Computed values

1. aqueous conversion of [Zr(C3H4O3)(H2O)6]²⁺ (square antiprismatic, singlet, ligand bound by 1 alcohol O and 1 carboxyl O) to [Zr(C3H5O3)(OH)(H2O)5]²⁺ (dodecahedral, singlet, ligand bound by 1 alcohol OH and 1 carboxyl O, protonated at coordinated alcohol O), balanced by liquid water; ligand, in any protonation state: L-lactate: ωB97M-V/SMD//B3LYP-D4 with 12 explicit outer waters and a learned potential's vibrations (remark: not checked against measurements; unsure by about 10 kJ/mol) standard Gibbs energy change at 25 °C 3.0 kJ/mol
2. cubic Ni3Si (space group Pm-3m), bromine interstitial (Br_i), most stable site, Br takes a site of Si and pushes that atom out, Br next to 10 Ni, one Si atom moved from its own site to a site of Ni, host Ni displaced off the lattice sites, Br taken from Br2 gas: r2SCAN+rVV10 on rescaled r2SCAN geometries (remark: not checked against measurements; the small cell strains the interstitial, raising its energy) solution energy (without zero-point energy) 7.72 eV, solution energy (with zero-point energy from r2SCAN) 7.74 eV
3. reaction SiH2(OH)-SiH3 + NH2O⁻ (Si-Si cleavage, aqueous, Si cluster model), associative attack at 1 molar etchant, with 3 more water molecules included explicitly: ωB97M-V/SMD//B3LYP-D4 (remark: this method missed its lab check) gas-phase electronic part of the Gibbs energy barrier at 25 °C 26.0 kJ/mol, continuum solvation part of the Gibbs energy barrier at 25 °C -3.6 kJ/mol, zero-point part of the Gibbs energy barrier at 25 °C -1.3 kJ/mol, thermal enthalpy part of the Gibbs energy barrier at 25 °C -2.7 kJ/mol, entropic (-TΔS) part of the Gibbs energy barrier at 25 °C 8.7 kJ/mol
4. ferroelectric orthorhombic HfO2, complex of a carbon-on-oxygen substitution and a zirconium-on-hafnium substitution (C_O–Zr_Hf), charge +1, spin 1/2, on the O site with 4 Hf at a mean 2.18 Å, about C1 symmetry, nucleus: Hf with 6 O at 2.02 to 2.35 Å and 1 C at 2.52 Å, 2.52 Å from the atom with the most spin: PBEsol on HSE06 geometries (remark: the electron may be partly the host's own; the isotropic part lacks core polarization) isotropic ¹⁷⁷Hf hyperfine coupling a 25.0 MHz, axial ¹⁷⁷Hf hyperfine coupling b (A∥ = a + 2b) 6.69 MHz